DFT results

According to GW (G0W0@r²SCAN), zuktamrurite (FeP2) has a calculated least direct gap of 0.93 eV, a quasiparticle weight at valence top of 0.67 and a quasiparticle weight at conduction bottom of 0.70. According to r²SCAN+rVV10, orthorhombic Nb2K4S11 in Pca2_1 has a calculated least direct gap of 1.62 eV. At the DFT-HSE06 level, tetragonal U3K4S10 in I4mm shows a calculated least direct gap of 0.19 eV. According to DFT-HSE06, monoclinic VK3O3Se in P2_1/m has a calculated least direct gap of 3.98 eV and a calculated band gap with spin-orbit coupling of 3.92 eV. At the DFT-HSE06 level, C10H10Cl2CuN2 in P21/c shows a calculated least direct gap of 3.43 eV. At the DFT-HSE06 level, monoclinic InNbP2O12S in Cc shows a calculated least direct gap of 4.29 eV and a calculated band gap with spin-orbit coupling of 4.29 eV. According to DFT-HSE06, rhombohedral Hf3Ag2OF12 in R-3m has a calculated least direct gap of 5.15 eV, a calculated band gap with spin-orbit coupling of 5.02 eV and a calculated least direct gap with spin-orbit coupling of 5.05 eV. At the DFT-HSE06 level, triclinic C7H17Cl3NOTa in P-1 shows a calculated least direct gap of 4.28 eV, a calculated band gap with spin-orbit coupling of 4.19 eV and a calculated least direct gap with spin-orbit coupling of 4.24 eV. According to DFT-HSE06, La3YSe6 in Pnnm has a calculated least direct gap of 1.08 eV and a calculated band gap with spin-orbit coupling of 1.02 eV. According to DFT-HSE06, rhombohedral Zn2Ba2FrF9 in R3m has a calculated least direct gap of 7.17 eV, a calculated band gap with spin-orbit coupling of 6.55 eV and a calculated least direct gap with spin-orbit coupling of 6.55 eV. According to DFT-HSE06, hexagonal AlNiY3S7 in P6_3 has a calculated least direct gap of 3.02 eV. According to DFT-HSE06, rhombohedral CeScB2O6 in R-3 has a calculated least direct gap of 4.68 eV.